First-principles data

TaNi₅Zn₂ (I4/mmm) by r²SCAN → mean atomic volume 11.8 Å³ per atom
Hf₃BN₂ (Immm), (0 1 0) surface by RPBE → RPBE ΔE_ads(*H) -0.37 eV, RPBE ΔE_ads(*N) -0.92 eV, ΔE_H* − ΔE_N* (RPBE) 0.55 eV
CrHf₁₅O₃₂ (Cm) by r²SCAN → calculated density 11.40 g/cm3, energy relative to competing phases 143 meV atom⁻¹, energy of cohesion 7.51 eV atom⁻¹
SrCa₃La₂Sb₂O₁₂ (P1) by HSE → computed band gap E_g 5.76 eV
MgCl2·H2O (Pnma) by r²SCAN+U, scaled to measurement → Mn²⁺ luminescence energy from r2SCAN+U 1.83 eV
α-ThSi2-type lanthanum disilicide by r²SCAN → magnetization M 0.00 Bohr magnetons per atom
MnMo₃Sb₄O₄F₃₆ (P1) by r²SCAN+rVV10 (remark: the magnetic order is undecided) → maximum local magnetic moment 0.95 μ_B, magnetic polarization J 0.02 T, ferromagnetic stabilization energy relative to the lowest competing magnetic order 0.0 meV per magnetic atom
Ag2HgGeSe4 (I-42m), (101) surface by r²SCAN+rVV10 → surface energy per unit area 0.37 J/m2
rhombohedral chromium(III) chloride, scheme: MBD-FI, parts: layers by HSE06 without dispersion (on r²SCAN+U+rVV10's structures) → HSE06 exfoliation energy without dispersion correction -2.8 meV Å⁻²
BaRhHf₇O₁₆ (R3) by r²SCAN0 → mean atomic volume 12.4 Å³ per atom
MgAuSb (F4̄3m) by RPBE → RPBE ΔE_ads(*H) 0.15 eV
AgCuCdSiTe₄ (I4̄), (1 1 2) surface by r²SCAN+rVV10 → surface energy per unit area 0.54 J/m2
LaNi₂Si (R3̄m), (101̄4) surface by r²SCAN → r2SCAN E_ads(H₂O, molecular) -0.87 eV
Zr7TiO16 (P1) by HSEsol → magnetization M 0.00 Bohr magnetons per atom
SiSeS (Ima2) by r²SCAN+D4 → calculated density 2.87 g/cm3, energy relative to competing phases 15 meV atom⁻¹; vs experimental value: SiSeS (phase not stated): density = 2.67 g/cm³ (orthorhombic, shock-synthesised, X-ray density)
Hf₂Ta₂VAlC₄ (P6₃/mmc), face: (0 0 1) by r²SCAN → (001) surface energy (lowest-energy termination) 1.63 J/m2, electron work function ϕ of the (001) facet in its energetically favoured termination 4.03 eV
SrHg₂Cd₉ (I4₁/amd) by r²SCAN → bulk elastic modulus 54 GPa
AgZnGaTe₃ (C222₁), (1 3 0) surface by r²SCAN+rVV10 → surface energy per unit area 0.41 J/m2
Mg₇GaV₈O₁₆ (P1̄) by r²SCAN → mean atomic volume 9.8 Å³ per atom
hafnium oxysulfide (HfOS) (P4/nmm) by r²SCAN → calculated density 9.30 g/cm3, energy relative to competing phases 56 meV atom⁻¹, energy of cohesion 6.80 eV atom⁻¹
Sc₂SiSe (I4₁/amd) by r²SCAN+rVV10 → mean atomic volume 20.3 Å³ per atom
KMgBO₃ (P2₁3) by r²SCANh → computed band gap E_g 6.02 eV
Zr₄Au₃ (I4/mmm), (0 0 1) surface by r²SCAN → surface energy per unit area 1.34 J/m2
AgZn₂InTe₄ (I4̄) by the study of doping limits (r²SCAN+rVV10, against HSE06's band edges) → p-type Fermi level limit above E_v 0.25 eV, n-type doping limit below the conduction band minimum 0.333 eV
Ga2Ti2O7 (P21/c) by a search for surface states (r²SCAN) → computed energy depth to which empty surface states extend into the bandgap 0.00 eV, computed extent of occupied surface states into the band gap 0.59 eV, computed combined extension of occupied and unoccupied surface states into the gap 0.59 eV
Zr₇VMo₈O₃₂ (C2) by r²SCAN+U → G-modulus 110 GPa, E 282 GPa
cubic zirconium monophosphide, no spin by r²SCAN → enthalpy of formation -1.51 eV atom⁻¹
Pt₅PbSi (P4/mmm) by r²SCAN → mean atomic volume 16.4 Å³ per atom
platinum(II) sulfide (PtS) (P4₂/m), P at an interstitial site by r²SCAN, against HSE06's band edges → deepest defect level measured from the nearest band edge 0.61 eV
Pb₂GeTe₂Se₂ (P2₁/m), (1 1 1̄) surface by r²SCAN+rVV10 → surface energy per unit area 0.31 J/m2
Ca₂Pd₇ZnP₃ (I4̄m2), (1 1 6) surface by r²SCAN → surface energy per unit area 1.14 J/m2
Mn16O31F (Fmm2) by r²SCAN+U (remark: metallic, and in good metals electrons carry most of the heat) → Debye sound velocity 5.19 km/s, longitudinal sound velocity along the fastest direction 10.09 km/s, minimum sound velocity over all directions 2.51 km/s, polycrystalline specific acoustic impedance ρv_L 44.8 MRayl, Cahill–Watson–Pohl κ_L,min at room temperature 1.59 W m⁻¹ K⁻¹